{"compound": "Cs2HgPdCl6", "space_group": "I4/mmm", "system": "element: Cs", "method": "PBEsol, harmonic", "lowest ω_opt(Γ) (PBEsol, negative if imaginary) [cm⁻¹]": 29, "PBEsol wavenumber of the highest mode at q = 0 with no LO-TO correction [cm⁻¹]": 332, "minimum phonon wavenumber over wave vectors that double the unit cell (DFT-PBEsol, negative when imaginary) [cm⁻¹]": 29, "GGA-PBEsol frequency of the leading phonon instability (negative, 0 if absent) [cm⁻¹]": 0, "ω_max (PBEsol phonons) [cm⁻¹]": 334, "PBEsol mean phonon frequency ⟨ω⟩ [cm⁻¹]": 119}
{"compound": "cubic Ba3AsI3", "system": "element: Ba", "method": "PBEsol, harmonic", "lowest ω_opt(Γ) (PBEsol, negative if imaginary) [cm⁻¹]": -14, "PBEsol wavenumber of the highest mode at q = 0 with no LO-TO correction [cm⁻¹]": 115, "minimum phonon wavenumber over wave vectors that double the unit cell (DFT-PBEsol, negative when imaginary) [cm⁻¹]": -17, "GGA-PBEsol frequency of the leading phonon instability (negative, 0 if absent) [cm⁻¹]": -17, "ω_max (PBEsol phonons) [cm⁻¹]": 140}